DFT results

Calculations on a sheet of Zr2TaS6 with mBEEF yield a work function Φ of 5.47 eV.
With HSE06 hybrid DFT, we obtain for In replacing Al (In_Al) in AlB4Ti3 (Pmmm) (site fraction 1/4) a substitution energy of 1.17 eV.